{"compound": "m-Hf₀.₅Zr₀.₅O₂ (space group P21/c) with substitutional La at 6.25% of cation sites and Cl at 3.12% of anion sites", "system": "σ = 0, single SQS configuration, Hf₁₅Zr₁₅La₂O₆₂Cl₂", "method": "DFT-LDA", "remark": "not checked against measurements", "total energy relative to the ferroelectric orthorhombic phase (Pca21) [meV per formula unit]": -39.1}
{"compound": "gas-phase dissociative ionization e⁻ + Nb(SiMe3)F4 → NbF4 + SiMe3⁺ + 2 e⁻", "method": "B2GP-PLYP-D3(BJ)//ωB97X-D3(BJ)", "remark": "not checked against measurements", "thermochemical threshold at 0 K [eV]": 8.27}